Calculated properties

r2SCAN predicts that AlGaInSb3 (space group No. 38) (remark: doubtful: it includes the strain energy of another functional's geometry) has a formation energy from the elements of 0.05 eV/atom.
TPSS gives RuScK2O6 (space group No. 225) an electronic DOS in a window of about ±0.4 eV centered on the Fermi energy of 0.403 states/eV per atom.
MS-PBEl predicts that Ti4Bi3Sb (space group R3) (remark: doubtful: it includes the strain energy of another functional's geometry) has a formation energy from the elements of -0.30 eV/atom.
MACE-MPA-0 (machine-learned potential) predicts that RhRu3 (space group No. 187) has a formation energy from the elements of 0.01 eV/atom.
PBEsol gives a neutral S vacancy in Yb2CdS4 (space group I41/amd) (28-atom cell) (remark: doubtful: the average over energy may be far from the value at the Fermi level itself, and can even change the other way) an electronic DOS in a window of about ±0.4 eV centered on the Fermi energy of 3.981 states/eV per atom.
r2SCAN predicts that P substituting for Se (next to 3 Cu and 1 Ge) in orthorhombic Cu2GeSe3 (space group Imm2) (1 in 15) has an a-axis lattice constant of 3.931 Å, a lattice parameter b of 11.71 Å, a lattice constant c of 5.559 Å, an average nearest-neighbor distance at the 4-coordinate dopant site of 2.228 Å and a relative change in volume per atom of -1.135 %.
r2SCAN gives Bi3Sc6TeS2 (space group No. 12) an electronic DOS in a window of about ±0.4 eV centered on the Fermi energy of 0.515 states/eV per atom, a modulus of rigidity (Hill average) of 44.24 GPa, a Young's modulus E in the Hill approximation of 110.6 GPa, a mixing energy relative to Sc2BiTe and Sc2BiS in the R-3m structure of 23.48 meV atom⁻¹, a Poisson's ratio (Voigt–Reuss–Hill average) of 0.250 and a longitudinal wave velocity of the polycrystalline aggregate of 4.542 km s⁻¹.
PBEsol gives the TaYN2O(110) surface (space group No. 26) (film 12.5 angstroms in thickness) an E_vac − E_CBM of 3.57 eV.
HSE06 predicts that Li substituting for Ag in PdAu4Ag4 (space group I4/mmm) (1 in 12) has an energy of substitution of -0.94 eV.
LDA gives Ga3PdSc2 (space group No. 194) an electronic DOS in a window of about ±0.4 eV centered on the Fermi energy of 0.792 states/eV per atom.
Measurements on SnS2 (CdI2 type, P-3m1) find a smallest direct gap of 2.88 eV (single crystal, forbidden direct transitions, optical absorption). sX-LDA predicts that tin disulfide (SnS2) (space group No. 122) has a computed minimum direct band gap of 2.636 eV.
optB88-vdW gives Ni5Sc4Ca (space group No. 123) an electronic DOS in a window of about ±0.2 eV centered on the Fermi energy of 0.619 states/eV per atom.
r2SCAN gives a Se_{O} center (site 3 of 4) in Bi5Fe2O12 (space group No. 2) (1/24 substitution) (remark: not the ground state) a total spin magnetic moment of the cell of 14 μ_B.
In the lab, Al0.5In0.5N (alloy, wurtzite, P63mc) shows an optical gap of 2.56 eV (film, sputtered on sapphire, degenerate n-type 10^20-10^21 cm-3, Burstein-Moss shifted). PBEsol gives InAlN2 (space group Pna21) a computed minimum direct band gap of 1.594 eV.
PBEsol predicts that FeCo8 (space group C2/m) has a magnetic moment of 1.71 μB/atom.
HISS predicts that the Zn6Pt3Ba2(10-10) surface (space group No. 189) (film 6.8 angstroms in thickness) has an electronic DOS in a window of about ±0.2 eV centered on the Fermi energy of 0.341 states/eV per atom.
r2SCAN+D3(BJ)-ATM+SOC predicts that K2CsAt3 (space group No. 164) (remark: doubtful: it includes the strain energy of another functional's geometry) has a formation energy from the elements of -1.42 eV/atom.
HSE06 gives In7HgP4As4 (space group P1) (close pair) (remark: doubtful: it includes the strain energy of another functional's geometry) a pair interaction energy E_int (negative values indicate attraction) of -0.097 eV.
PBEsol gives Ta substituting for Nb in Ba3Nb2S7 (space group I4/mmm) (1 in 4) an electronic DOS in a window of about ±0.4 eV centered on the Fermi energy of 0.257 states/eV per atom.
r2SCAN predicts that strontium arsenide (Sr3As2) (space group No. 71) has a me* of 0.19 m0.
r2SCAN+D3(BJ)-ATM predicts that a V_{Zr}^{×} center (site 2 of 2) in NbTi3Zr2N6 (space group No. 25) (supercell size: 48 atoms) has an electronic DOS in a window of about ±0.4 eV centered on the Fermi energy of 0.386 states/eV per atom.
PBEsol predicts that a Ge_{N} center (6-fold site) in HfZnN2 (space group No. 156) (1/18 substitution) has an energy of substitution of 4.29 eV.
r2SCAN predicts that a (010) slab of silver gallium telluride (AgGaTe2) (space group No. 14) (film 12.2 angstroms in thickness) has an ionisation energy of 5.42 eV.
HSE06 gives a Pd_{Au} center (next to 5 Au, 1 Cu and 5 In) in In3CuAu6 (space group No. 148) (1/24 substitution) an electronic DOS in a window of about ±0.4 eV centered on the Fermi energy of 0.271 states/eV per atom.